Calculated properties

Formula; Symmetry; System; Functional; Remark; Result
orthorhombic Mg2Bi3SbO12; No. 35; -; r2SCAN; -; "hole effective mass mh* harmonically averaged over directions 1.638 mₑ; Voigt–Reuss–Hill shear modulus 77.61 GPa; Hill Young's modulus EH 198.9 GPa; mixing energy relative to MgBi2O6 and MgSb2O6 in the P42/mnm structure 3.401 meV atom⁻¹; polycrystalline Poisson's ratio ν (Hill average) 0.281; longitudinal wave velocity of the polycrystalline aggregate 5.871 km/s"
3R-MoSe2; R3m; sheet, 1 layer; GLLB-SC; -; hole effective mass mh* harmonically averaged over directions 0.656 mₑ
orthorhombic ordered RbSnCl2.5Br0.5; No. 65; -; LDA; -; "hole effective mass mh* harmonically averaged over directions 0.050 mₑ; Γ-point frequency of the computational cell's topmost phonon branch 243.4 cm⁻¹"
orthorhombic ordered Ge0.5Sn0.25Si0.25O2; No. 47; -; PBE+D3; -; "hole effective mass mh* harmonically averaged over directions 1.628 mₑ; Voigt–Reuss–Hill shear modulus 120.2 GPa; Hill Young's modulus EH 301.2 GPa"
TiBr3Cl; C2; -; r²SCAN+D3(BJ); -; "hole effective mass mh* harmonically averaged over directions 1.092 mₑ; mixing energy relative to TiCl4 and TiBr4 in the C2/c structure 3.235 meV atom⁻¹"
rhombohedral InScGa2O6; No. 146; -; LDA; doubtful; hole effective mass mh* harmonically averaged over directions 1.860 mₑ
orthorhombic Li2CdSnS4; No. 31; -; PBEsol; -; hole effective mass mh* harmonically averaged over directions 0.739 mₑ
orthorhombic MgZnSiO4; No. 74; -; PBE+D3; -; hole effective mass mh* harmonically averaged over directions 1.140 mₑ
orthorhombic MgZnGeO4; No. 74; -; PBEsol; doubtful; hole effective mass mh* harmonically averaged over directions 1.339 mₑ
trigonal SiSSe; No. 156; -; LDA; -; hole effective mass mh* harmonically averaged over directions 0.513 mₑ
tetragonal ordered ZrSn0.5Ge0.5O4; No. 121; -; PBE; -; "hole effective mass mh* harmonically averaged over directions 2.214 mₑ; Voigt–Reuss–Hill shear modulus 60.65 GPa; Hill Young's modulus EH 164.1 GPa; elastic tensor component C11 353.1 GPa; elastic tensor component C12 150.8 GPa; elastic tensor component C13 107.0 GPa"
orthorhombic Ba2SnPbTi4O12; No. 38; -; PBE; doubtful; hole effective mass mh* harmonically averaged over directions 1.484 mₑ
cubic ordered Sc0.25Al0.75N; No. 215; -; PBE; -; "hole effective mass mh* harmonically averaged over directions 2.056 mₑ; Γ-point frequency of the computational cell's topmost phonon branch 698.8 cm⁻¹; mixing energy relative to AlN and ScN in the F-43m structure 84.26 meV atom⁻¹"
monoclinic KRb5F6; No. 12; -; PBE; doubtful; hole effective mass mh* harmonically averaged over directions 2.841 mₑ
trigonal Mg3ZnCd2S3Se3; No. 157; -; PBE; -; hole effective mass mh* harmonically averaged over directions 0.361 mₑ
orthorhombic BaSrCeSnO6; No. 47; -; PBEsol; doubtful; hole effective mass mh* harmonically averaged over directions 0.902 mₑ